{"compound": "AsNbO4", "space_group": "Cmmm", "method": "PBEsol", "enthalpy of formation [eV/atom]": -1.92}
{"compound": "Li2ClF", "space_group": "P4/mmm", "method": "LDA", "enthalpy of formation [eV/atom]": -2.39}